r2SCAN meta-GGA gives a Ga atom (bonded to 4 O at 1.84 to 1.90 Å) (the lower in coupling of 2 such) in amorphous Ga-Zn oxide (Ga:Zn = 5:1) (defect-free, quenched sample 7) (remark: such values missed their lab check; a learned potential made the glass; the sign means little, as η is near 1) a ⁷¹Ga quadrupole coupling constant (C_Q) of 14.7 MHz and a quadrupole asymmetry parameter η of 0.93.
HSE06 hybrid DFT gives the complex formed by germanium at the yttrium position and an yttrium vacancy ($\mathrm{Ge_{Y}}$–$\mathrm{V_{Y}}$) in cubic Y$_{2}$O$_{3}$ (space group Ia$\bar{3}$, cubic) (charge -1, spin 1/2, on the Y site with 6 O at a mean 2.28 Å and the Y site with 6 O at a mean 2.28 Å, about C1 symmetry, nucleus: O with 4 Y at 2.20 to 2.33 Å, 2.89 Å from the atom with the most spin) (remark: this charge is never the stable one) a ¹⁷O principal hyperfine coupling constant (smallest in magnitude) of -1.98 MHz, a ¹⁷O A-tensor eigenvalue of intermediate magnitude of -2.06 MHz, a largest-magnitude principal value of the ¹⁷O hyperfine tensor of -16.3 MHz and a core contribution to the ¹⁷O Fermi contact term of 3.81 MHz.
PBEsol on HSE06 geometries predicts that nickel at the aluminum position ($\mathrm{Ni_{Al}}$) in 2H-AlN (charge -1, spin 1, about Cs symmetry, nucleus: Al with 4 N at 1.86 to 1.90 Å, 3.04 Å from the atom with the most spin) has an aluminum-27 nuclear quadrupole coupling eQV_zz/h of -2.36 MHz and a net spin within the atom's Voronoi cell of 0.005 electrons.
HSE06-D3(BJ)//r2SCAN+rVV10 predicts that the reaction Zn(C2H5)2(g) + H* → ZnC2H5* + C2H6(g) (exchange with a surface group; the molecule's C atom bonds to the surface group's H atom, and the rest of the molecule stays on the surface) at a surface N adatom on H-covered 2×2 GaN(0001) with adsorbed N adatoms (1.05 nm² slab cell) (remark: not checked against measurements; a lower path may exist) has an activation barrier from the adsorbed state of 1.50 eV, a TS energy vs. separated reactants of 0.68 eV, a backward barrier from the adsorbed products of 2.01 eV and a ΔE‡_overall, largest rise from any state to a subsequent one, desorption step included of 1.50 eV.
rev-vdW-DF2 on r2SCAN+rVV10 geometries predicts that one Y atom on free-standing monolayer 1T-PtS2 with two S vacancies, one in each face and as close as they can be (remark: not checked against measurements; the empty opening is metastable; a trap on the path costs more to leave; leaving the opening costs more) has an E$_{b}$ for penetration through the sheet, from the landing site of 1.35 eV.
HSE06 ΔSCF predicts that a Si atom (bonded to 4 N at 1.64 to 1.81 Å; 1.6 Å from the defect's centre; 4.3 Å into the amorphous Si3N4 from the interface at the N face (000-1) of Al0.25Ga0.75N) at an N dangling bond (backed by two Si) (charge -1; 3.5 Å into the amorphous Si3N4 from the interface at the N face (000-1) of Al0.25Ga0.75N) in a stack of Al$_{0.25}$Ga$_{0.75}$N capped with Si$_{3}$N$_{4}$ on its polar surfaces (remark: atoms' shifts narrowly missed their lab check; one small model of the interface; the frozen core made Si's shifts 12% too large in test molecules) has a ΔBE (Si 2p, same atom, with defect minus without) of -1.29 eV.
rev-vdW-DF2 predicts that lattice diffusion of O in Mo (remark: the same calculation in r2SCAN missed its lab check; the path in the bulk is nearly flat, and its top is unsure) has a sum of migration energy and any defect formation energy of 0.07 eV.
r2SCAN meta-GGA gives MgZnO$_{2}$ in space group Pmc2₁ with 3.12% W substitution on the Mg sublattice, 6.6×10²⁰ cm⁻³ (ordered alloy, periodic array of neutral dopants, at the undoped r2SCAN lattice, site symmetry m) (remark: not checked against measurements; another form is close in energy, and other methods may prefer it) a SOC-induced change in E$_{F}$ − E$_{CBM}$ (undoped host, rigid-band approximation, same electron concentration) of 0.000 eV.
LAK with a full core hole on r2SCAN geometries gives an O atom (neighbours Ga at 1.84 Å (which has 5 O), Ga at 1.88 Å (5 O), In at 2.04 Å (5 O)) in amorphous ternary oxide containing indium and gallium in a mole ratio of 1 to 2 (pristine structure from quench run 1, 1 eV line broadening, absolute energy scale set by the measured peak of ZnO) (remark: such values missed their lab check; a learned potential made the glass) an O K-edge absorption onset at a cross section of 0.25 Mb of 532.03 eV, a centroid energy of the O K-edge absorption spectrum between 528 and 548 eV of 539.24 eV, an energy of the 1st of 3 peaks in the oxygen K-edge X-ray absorption spectrum of 534.0 eV, an energy of the 2nd of 3 maxima in the oxygen K-edge X-ray absorption spectrum of 538.8 eV and an O K-edge photoabsorption peak location (no. 3 of 3) of 545.1 eV.
ωB97M-V/SMD//B3LYP-D4 gives the aqueous cleavage of the Sn-O bond of Sn(OH)3-OSn(OH)3 (a cluster model of SnO2) by oxalic acid (3 further explicit waters, etchant at 1 mol/L, a path on which the metal first binds the new group) (remark: this method missed its lab check; includes the metal's uptake of water; the metal may hold too few waters; forms with a further bridge, which can be much lower, were left out) an E$_{el}$(reactant complex) − E$_{el}$(separated reactants) of -162.5 kJ mol⁻¹, an electronic energy change from the separated reactants to the first transition state (forming the Sn-O bond) of -159.8 kJ mol⁻¹, an electronic energy change from the separated reactants to the first intermediate (metal bearing a new group other than water, bond still intact) of -186.1 kJ mol⁻¹, a ΔE‡_elec (separated reactants → TS2, Sn–O bond formation) of -176.1 kJ mol⁻¹ and an electronic energy ΔE of intermediate 2 measured from the isolated reactants, with the bond retained and a new non-aqua ligand on the metal of -239.5 kJ mol⁻¹.
PBEsol ΔSCF on r2SCAN+rVV10 geometries gives an O atom (bonded to H and O, and to W of the surface) of intact adsorbed H2O2 on bare W(110) slab (areal coverage of 0.88 per square nanometer) (remark: its lab check passed, but had no case like this; at best metastable, as a reacted form is lower) an O 1s core-level binding energy relative to E$_{F}$ (calibrated against one experimental peak) of 533.12 eV.
r2SCAN meta-GGA gives the complex formed by magnesium at the gallium position and a gallium vacancy ($\mathrm{Mg_{Ga}}$–$\mathrm{V_{Ga}}$) in β-Ga$_{2}$O$_{3}$ (space group C2/m, monoclinic) (Ga sites with 4 O at avg. 1.84 Å and 6 O at avg. 2.00 Å, spin moment 1 μB for charge +1 and 2 μB for charge 0, metastable state at charges +1 and 0) (remark: the same atoms are lower as another defect; may be a broken-symmetry spin state; one charge is never the lowest (negative U); the pair isn't bound at some charges; the carrier changes its orbital on the way; from an extrapolated curve; such barriers missed their lab check, and real ones can be far lower) a nonradiative electron capture barrier in the Marcus approximation, charge state +1 before capture of 1.15 eV.
r2SCAN ΔSCF on r2SCAN+rVV10 geometries predicts that a surface Ti atom (bonded to 5 O, and to Cl of the adsorbate; 0.7 Å below the adsorbate-free surface's top heavy atom) beside reacted SiH2Cl2 (split into ClH2Si (on O and Ti) and Cl (on Ti)) on clean (101)-oriented anatase-type TiO$_{2}$ surface (areal coverage of 0.86 per square nanometer) (remark: its lab check passed, but had no case like this; other products may be lower; less sure for a transition metal in a compound) has an initial-state contribution to the Ti 2p3/2 core-level shift relative to the substrate peak of 0.15 eV.
RPBE//rev-vdW-DF2 predicts that the reaction Al(CH3CH(CH2)CH3)2Cl* → Al(CH3CH(CH2)CH3)2* + Cl* on Al/Cu-terminated θ-CuAl2(101) has a forward activation barrier from the adsorbed reactant of 0.03 eV and an E$_{TS}$ − E(gas-phase reactant) of -0.19 eV.
r2SCAN+rVV10//rev-vdW-DF2 predicts that atomic N adsorbed on Ru(0001) precovered with 1.3 cod per nm² (1.59 nm² cell, cod: 1,5-cyclooctadiene) (remark: the same calculation in rev-vdW-DF2 missed its lab check on clean surfaces; the clean surface's cell may differ in width) has an adsorption energy relative to that on the clean surface (positive = destabilized) of -0.01 eV.
r2SCAN meta-GGA gives an H atom (neighbours Zn at 1.66 Å (which has 3 O), Zn at 1.69 Å (3 O); nearest O at 2.62 and 2.68 Å) at an O vacancy holding two H (charge 0; as two H on metals; the missing O was bonded to 1 Ga and 3 Zn; nearest metals Ga at 1.7 Å, Zn at 2.2 Å, Zn at 2.4 Å, Zn at 2.5 Å and Zn at 3.3 Å) in amorphous Ga-Zn oxide (Ga:Zn = 1:2) (remark: such values missed their lab check, which had only other elements; a learned potential made the glass; includes a lasting rearrangement of the glass) a ²H QCC (C_Q) of -0.043 MHz and a quadrupole asymmetry parameter η of 0.80.
r2SCAN+rVV10 predicts that the band of the bend of CH bonded to two C and Ru (mixed with the C-C stretch of CH bonded to two C and Ru; the 3rd highest in wavenumber of 5 such; 2 modes per cell) at the reacting site after the step O-H* + RuCp2 → O-Ru(C5H5)* + CpH on hydroxylated α-Al$_{2}$O$_{3}$(0001) slab bearing 15.3 bridging OH per square nanometer of surface (lateral cell size 1.4 nm²) (remark: such values missed their lab check in r2SCAN+rVV10; the product may have lower forms) has a harmonic vibrational frequency (intensity-weighted average) of 997 cm⁻¹ and a harmonic wavenumber after deuteration (H → D) of 770 cm⁻¹.
HSE06 hybrid DFT gives iridium at the titanium position ($\mathrm{Ir_{Ti}}$) in tetragonal TiSrO$_{3}$ (charge +1, spin 1, about C1 symmetry, nucleus: O with 1 Ir at 1.96 Å, 1 Ti at 2.00 Å and 2 Sr at 2.65 to 2.75 Å, 1.96 Å from the atom with the most spin, mean of 2 alike) (remark: some of the distortion may be the host's own) a N$_{p}$↑ − N$_{p}$↓ in the atom's PAW sphere of 0.045 electrons.
a mean-field microkinetic model on r2SCAN+rVV10//rev-vdW-DF2 (worse than guessing on published processes) predicts that thermal ALD of RuAl on Al/Ru-terminated RuAl(110) from Ru(chd)(CO)3, then AlH(CH3)2 (doses: 10 Pa for 2 s then 100 Pa for 10 s, with 5 s purges, chd: 1,3-cyclohexadiene) (remark: this model missed its lab check; growth from the precursor alone may be false; the model has no sink for the precursor's carbon, so any that stays limits growth; the slab's lower magnetic state isn't used; no growth of RuAl, with solid C favoured; that may be false, as this functional puts deposition too far uphill; not yet steady) has a net per-cycle Al growth at 200 °C of 0.013 atoms/nm² and a net per-cycle Ru growth at 200 °C of 0.00 atoms/nm².
B2GP-PLYP-D3(BJ)//ωB97X-D3(BJ) predicts that the gas-phase dissociative electron attachment e⁻ + PtCl2(cod) → PtCl(cod)⁻ (rearranged) + Cl (cod: 1,5-cyclooctadiene) (remark: not checked against measurements) has a thermodynamic threshold (T = 0 K) of 1.80 eV.
HSE06 hybrid DFT gives the complex formed by germanium at the silicon position and sodium in an interstitial position ($\mathrm{Ge_{Si}}$–$\mathrm{Na_{i}}$) in alpha-quartz SiO$_{2}$ (charge 0, spin 1/2, about C1 symmetry, nucleus: O with 2 Si at 1.61 Å, 3.63 Å from the atom with the most spin) (remark: this charge is never the stable one) a ¹⁷O principal hyperfine coupling constant (smallest in magnitude) of -6.18 MHz, a ¹⁷O A-tensor eigenvalue of intermediate magnitude of -6.23 MHz, a largest-magnitude principal value of the ¹⁷O hyperfine tensor of -8.99 MHz and a core contribution to the ¹⁷O Fermi contact term of 0.46 MHz.
DFT (PBEsol) predicts that interstitial Co in rutile SnO2 (space group P42/mnm) (in the lowest form on its migration path) (remark: not checked against measurements) has a relaxation volume (charge state +3, electron reservoir at the VBM) of 6.5 Å³ and a relaxation volume of the defect with charge +3, electron chemical potential at the CBM of 32.2 Å³.
PBEsol on HSE06 geometries gives B on Si's site next to Ga on Si's site in 4H-SiC (space group P63mc) (4H polytype, charge -1, spin 1/2, on the hexagonal site of Si and the hexagonal site of Si, about C1 symmetry, nucleus: Ga with 4 C at 1.98 to 2.15 Å, part of the defect, 2.15 Å from the atom with the most spin) a ⁶⁹Ga quadrupole coupling constant of 36.5 MHz and a net spin within the atom's Voronoi cell of 0.052 electrons.
HSE06 ΔSCF on r2SCAN geometries predicts that the complex formed by nitrogen at the oxygen position and zinc at the copper position ($\mathrm{N_{O}}$–$\mathrm{Zn_{Cu}}$) in cuprite (Cu$_{2}$O) (charge 0, atom: N with 3 Cu at 1.82 Å and 1 Zn at 1.83 Å, part of the defect) (remark: such values missed their lab check) has a N 1s core-level binding energy shift relative to substitutional N on the O site in charge state -1 of 1.07 eV.
RPBE//r2SCAN+rVV10 gives the etch step Br2(g) → Br (on a further Si and a further Si) + Br (on a further Si), with the surface's Si-Si parted (the first reaction of Br2 near the Si-Si back bond of (*Si)2SiBr2; once the site has reacted with 1 HBr) on (2×1)-reconstructed Si(100) surface with each dimer atom capped by a single H (periodic slab with a lateral area of 1.18 nm²) (remark: not checked against measurements) a binding energy of the reactant to the surface (negative if bound) of 0.12 eV and a ΔE (separated reactants → product) of 0.60 eV.
r2SCAN meta-GGA predicts that an O atom (bonded to 1 In and 2 Ga at 1.85 to 2.32 Å) in a-In–Ga–Zn–O with cation ratio In:Ga:Zn = 3:2:1 (quenched, defect-free, sample ID 6) (remark: such values missed their lab check; a learned potential made the glass; the sign means little, as η is near 1) has a ¹⁷O quadrupolar coupling constant C_Q of 4.77 MHz and a quadrupole asymmetry parameter η of 0.95.
r2SCAN+rVV10 predicts that (0001)-oriented wurtzite-type Al$_{0.75}$Y$_{0.25}$N between B-terminated ZrB$_{2}$(0001) electrodes at zero bias (single-domain ordered alloy film of 8 cation planes, less abundant cation in zigzag chains, atomically sharp contacts to AlB$_{2}$-type ZrB$_{2}$ strained to the film) (remark: not checked against measurements) has a minimum principal strain of the electrode matched to the film (tensile positive) of 1.6 % and a principal strain ε$_{max}$ of the electrode constrained to the film lattice (negative if compressive) of 5.6 %.
HSE06 on r2SCAN geometries predicts that an O atom (bonded to 3 In and 1 Zn; 2.94 Å from the defect) at an O vacancy (charge 0; the missing O was bonded to 3 In and 1 Ga; nearest metals In at 1.5 Å, Ga at 1.8 Å, In at 2.3 Å, In at 2.4 Å and Zn at 3.0 Å) in amorphous In-Ga-Zn oxide (In:Ga:Zn = 3:1:2) (remark: such values missed their lab check; a learned potential made the glass; it may ionize in a larger cell; the sign means little, as η is near 1) has a ¹⁷O quadrupolar coupling constant C_Q of -2.44 MHz.
harmonic transition-state theory on optB88-vdW//rev-vdW-DF2 predicts that the reaction IrCp(CO)2* + O* → IrCp(CO)* + CO2* on Ir(111) precovered with 5.0 O per nm² (1.61 nm² cell) (remark: the same calculation in rev-vdW-DF2 missed its lab check on clean surfaces' barriers; an adsorbate's ring lies on the surface, and has nearly left its metal; may be too fast, as any rise to the separated fragments isn't counted) has a log10(k$_{f}$/s⁻¹) at 200 °C, per site at unit coverages of -3.2, a log10(k$_{f}$/s⁻¹) at 300 °C, per site at unit coverages of -0.3 and a log10(k$_{f}$/s⁻¹) at 400 °C, per site at unit coverages of 1.8.
r2SCAN meta-GGA gives V_O near the interface of m-ZrO$_{2}$ (001) over amorphous SiO$_{2}$ (5.9 Å into the monoclinic ZrO2 from interface 2, at a site bonded to 3 Zr, Fermi level at the VBM of monoclinic ZrO2, against O2 molecules) (remark: one site in one model; not checked against measurements) a defect formation energy in charge state +2 of -0.02 eV, a defect formation energy in charge state +1 of 2.99 eV, a defect formation energy in charge state 0 of 6.44 eV, a defect formation energy in charge state -1 of 10.67 eV and a defect formation energy in charge state -2 of 15.04 eV.
PBEsol on HSE06 geometries gives Sr on Hf's site next to interstitial H in HfO2 (space group Pca21) (charge 0, spin 1/2, about C1 symmetry, nucleus: Hf with 7 O at 2.02 to 2.24 Å, 3.1 Å from the atom with the most spin) (remark: this charge is never the stable one; the electron may be partly the host's own) a net spin within the atom's Voronoi cell of -0.004 electrons.
LAK on r2SCAN geometries gives a Ga atom (bonded to 4 O; 3.96 Å from the defect) at interstitial H (charge -1; as H on metal; nearest metals Zn at 1.6 Å, Zn at 2.0 Å, Zn at 3.2 Å, Ga at 3.2 Å and Zn at 3.5 Å) in amorphous Ga-Zn oxide (Ga:Zn = 1:1) (remark: such values missed their lab check; a learned potential made the glass; usually not the lowest form at this charge) a ⁷¹Ga quadrupole coupling constant (C_Q) of -21.7 MHz.